Computed values

At the PBEsol level, Hf4PdZn in Cmmm, #65 shows a calculated electronic band gap of 0.00 eV.
According to HSE06, CaIr2Ge2 in Fmmm has a calculated electronic band gap of 0.00 eV.
At the HLE17 level, KGeH3 in R3m, #160 shows a calculated electronic band gap of 2.76 eV.
At the r2SCAN+SOC level, LaTiPt2Zn in I-4m2, #119 (+2.25% biaxial strain parallel to (100), zero out-of-plane strain) shows a calculated electronic band gap of 0.00 eV.